Compound	Space group	Method	Bulk modulus [GPa]
hexagonal Y2TcAl3	P63/mmc	r²SCAN	101
6H-perovskite Ba3YRu2O9	-	r²SCAN	130
orthorhombic Mg6Cu2In	Immm	LDA	54
cubic LiMgPdSb	F-43m	r²SCAN	79
hexagonal Sc4SbS3	P63/mmc	r²SCAN	95
tetragonal MgAs2	I4122	r2SCAN+rVV10	44
monoclinic Rb2Zr3Te6	C2/m	r2SCAN+rVV10	31
orthorhombic CdFe2O(PO4)2	Pnma	r2SCAN+U	98